First-principles data

- CoNi$_2$Zr$_8$ (space group I4/mmm): r²SCAN + spin-orbit coupling magnetic anisotropy constant 0.013 MJ/m³, magnetic anisotropy energy 0.017 meV per magnetic atom
- NbTiV (space group P4/nmm): r²SCAN + spin-orbit coupling magnetic anisotropy constant -0.090 MJ/m³, magnetic anisotropy energy -0.028 meV per magnetic atom
- GaVO3 (space group Cmcm): r²SCAN + spin-orbit coupling magnetic anisotropy constant 0.0093 MJ/m³, magnetic anisotropy energy 0.0029 meV per magnetic atom
- F$_6$MnSr$_2$ (space group P4$_2$/mnm): r²SCAN + spin-orbit coupling magnetic anisotropy constant -0.0017 MJ/m³, magnetic anisotropy energy -0.0017 meV per magnetic atom
- Co$_2$FeGa$_2$Ir$_2$Ti (space group P$\bar{4}$m2): r²SCAN + spin-orbit coupling magnetic anisotropy constant -2.02 MJ/m³, magnetic anisotropy energy -0.44 meV per magnetic atom
- Cr$_2$Pd$_9$V (space group P4/mmm): r²SCAN + spin-orbit coupling magnetic anisotropy constant 0.57 MJ/m³, magnetic anisotropy energy 0.21 meV per magnetic atom
- CaFeSi (space group P4/nmm): r²SCAN + spin-orbit coupling magnetic anisotropy constant 0.027 MJ/m³, magnetic anisotropy energy 0.0098 meV per magnetic atom
- Co$_4$Ge$_2$Sn$_4$Y (space group I$\bar{4}$2m): r²SCAN + spin-orbit coupling magnetic anisotropy constant 0.050 MJ/m³, magnetic anisotropy energy 0.015 meV per magnetic atom
- RbCeMnO4 (space group Imma): r²SCAN + spin-orbit coupling magnetic anisotropy constant 0.051 MJ/m³, magnetic anisotropy energy 0.036 meV per magnetic atom
- VPtGe (space group P21/m): r²SCAN + spin-orbit coupling magnetic anisotropy constant 0.21 MJ/m³, magnetic anisotropy energy 0.059 meV per magnetic atom
- VRhIrPt (space group Pmmm): r²SCAN + spin-orbit coupling magnetic anisotropy constant 0.087 MJ/m³, magnetic anisotropy energy 0.030 meV per magnetic atom
- ScCo2Ga3 (space group Cmcm): r²SCAN + spin-orbit coupling magnetic anisotropy constant 0.051 MJ/m³, magnetic anisotropy energy 0.014 meV per magnetic atom
- FeRuV$_2$ (space group P4/mmm): r²SCAN + spin-orbit coupling magnetic anisotropy constant -0.14 MJ/m³, magnetic anisotropy energy -0.046 meV per magnetic atom
- CCrGaMn (space group P6$_3$mc): r²SCAN + spin-orbit coupling magnetic anisotropy constant -0.19 MJ/m³, magnetic anisotropy energy -0.027 meV per magnetic atom
- CuS$_4$VZr (space group Imma): r²SCAN + spin-orbit coupling magnetic anisotropy constant 0.021 MJ/m³, magnetic anisotropy energy 0.017 meV per magnetic atom
- Y2MnCoSi2 (space group P-4m2): r²SCAN + spin-orbit coupling magnetic anisotropy constant 0.42 MJ/m³, magnetic anisotropy energy 0.14 meV per magnetic atom, magnetic anisotropy field 3.9 T, magnetic hardness parameter 2.70, bound on the energy product 14 kJ/m³
- CaFeP (space group P4/nmm): r²SCAN + spin-orbit coupling magnetic anisotropy constant -0.071 MJ/m³, magnetic anisotropy energy -0.024 meV per magnetic atom
- Cr$_3$Ni$_5$ (space group Cmmm): r²SCAN + spin-orbit coupling magnetic anisotropy constant 0.068 MJ/m³, magnetic anisotropy energy 0.0097 meV per magnetic atom
- VLiRb2Br6 (space group C2/m, no. 12): r²SCAN + spin-orbit coupling magnetic anisotropy constant 0.031 MJ/m³, magnetic anisotropy energy 0.057 meV per magnetic atom
- F$_6$MnNaSc (space group P4$_2$nm): r²SCAN + spin-orbit coupling magnetic anisotropy constant -0.0086 MJ/m³, magnetic anisotropy energy -0.0065 meV per magnetic atom
- NiRh$_2$Se$_4$ (space group C2/m): r²SCAN + spin-orbit coupling magnetic anisotropy constant 0.069 MJ/m³, magnetic anisotropy energy 0.056 meV per magnetic atom
- zircon-type gadolinium vanadate: r²SCAN + spin-orbit coupling magnetic anisotropy constant 0.24 MJ/m³, magnetic anisotropy energy 0.13 meV per magnetic atom
- Sc2CrAl3 (space group R-3m): r²SCAN + spin-orbit coupling magnetic anisotropy constant 0.026 MJ/m³, magnetic anisotropy energy 0.017 meV per magnetic atom
- MgMnSnF6 (space group P312): r²SCAN + spin-orbit coupling magnetic anisotropy constant -0.0063 MJ/m³, magnetic anisotropy energy -0.0051 meV per magnetic atom
- VMn2Zn (space group P4/mmm): r²SCAN + spin-orbit coupling magnetic anisotropy constant -0.52 MJ/m³, magnetic anisotropy energy -0.060 meV per magnetic atom
- Al$_3$CoGe$_2$Zr$_3$ (space group P$\bar{6}$2m): r²SCAN + spin-orbit coupling magnetic anisotropy constant 0.13 MJ/m³, magnetic anisotropy energy 0.12 meV per magnetic atom
- KMnF$_4$ (potassium tetrafluoromanganate(III)) (space group P2$_1$/c): r²SCAN + spin-orbit coupling magnetic anisotropy constant 0.017 MJ/m³, magnetic anisotropy energy 0.0089 meV per magnetic atom
- LuMn$_2$ (space group Cmcm): r²SCAN + spin-orbit coupling magnetic anisotropy constant 1.77 MJ/m³, magnetic anisotropy energy 0.30 meV per magnetic atom
- F$_6$MgMoNa (space group P$\bar{3}$1c): r²SCAN + spin-orbit coupling magnetic anisotropy constant 1.39 MJ/m³, magnetic anisotropy energy 1.0 meV per magnetic atom, magnetic anisotropy field 12 T, magnetic hardness parameter 4.47, bound on the energy product 17 kJ/m³
- Ni$_{14}$TiZn (space group P4/mmm): r²SCAN + spin-orbit coupling magnetic anisotropy constant -0.029 MJ/m³, magnetic anisotropy energy -0.0026 meV per magnetic atom
- CaF$_6$MnNa$_2$ (space group R3): r²SCAN + spin-orbit coupling magnetic anisotropy constant -0.0029 MJ/m³, magnetic anisotropy energy -0.0025 meV per magnetic atom
- AsCoSn (space group Pmn2$_1$): r²SCAN + spin-orbit coupling magnetic anisotropy constant 0.16 MJ/m³, magnetic anisotropy energy 0.053 meV per magnetic atom